Computed values

Crystal	Space group	System	Theory	Remark	Result
AuLi2PSe4	I-42m	-	DFT-PBEsol	-	harmonic mean of the directional hole effective masses 0.984 m₀; highest Γ-point phonon frequency of the simulation cell 412.8 1/cm
ordered GaAs$_{0.25}$P$_{0.75}$	P-43m	-	DFT-PBEsol	-	highest Γ-point phonon frequency of the simulation cell 350.8 1/cm; energy relative to the composition-weighted average of GaP and GaAs in their F-43m forms 6.084 meV/atom
Ga$_{3}$C	R-3m	-	PET-OMat-S (machine-learned potential)	-	G$_{Hill}$ 32.58 GPa; Young's modulus (Voigt–Reuss–Hill average) 84.42 GPa; stiffness matrix element C11 164.6 GPa; stiffness matrix element C12 37.69 GPa; stiffness matrix element C13 35.79 GPa; stiffness matrix element C33 93.43 GPa
ordered Hf$_{0.25}$Ti$_{0.75}$Sn$_{2}$	P422	-	DFT-PBEsol	-	E$_{form}$ -0.27 eV per atom
PtCoCaO$_{6}$	P312	keeping the CaIrPtO$_{6}$ lattice	PET-OMat-S (machine-learned potential)	without LO-TO splitting	top zone-centre optical mode 588 1/cm
Mo$_{2}$Ti	Fd-3m	-	DFT-HSE06	doubtful: it includes the strain energy of another functional's geometry	E$_{form}$ 0.01 eV per atom
BaSe4Sn2Sr	No. 10	-	DFT-PBEsol	doubtful	harmonic mean of the directional hole effective masses 0.288 m₀
Au$_{2}$YGe$_{2}$	I4/mmm	-	DFT-r2SCAN	-	cell parameter a 4.332 Å; c-axis length 10.53 Å; ρ$_{calc}$ 10.55 g/cm^3; ⟨d$_{NN}$⟩ 2.655 Å; min. Ge–1NN distance 2.393 Å; maximum first-shell Ge–neighbour separation r$_{max}$ 2.599 Å